Compound	Method	Binding energy [eV]	Log10 of the threshold drift in mV	Log10 of the gate leakage in A/cm²	Log10 of the telegraph noise in µV
three-coordinated fluorine in 2-nm-thick HfO<sub>2</sub> on top of 1-nm-thick SiO<sub>2</sub> with a dipole potential step of +0.2 V	VASP (HSE06 single points, Freysoldt)	0.000	-1.20	-2.07	1.90